Calculated properties

* Pca21-phase ZrO2 with silicon on 6.25% of its cation sites and charge-uncompensated vacancies on 3.12% of its O sites, zero pressure, single Zr30Si2O62 SQS realization, uniform (no nucleation or domain walls) switching through the tetragonal phase: r2SCAN+rVV10 (remark: not checked against measurements; the reversed state isn't stable) barrier to reach the tetragonal phase 13.4 meV per formula unit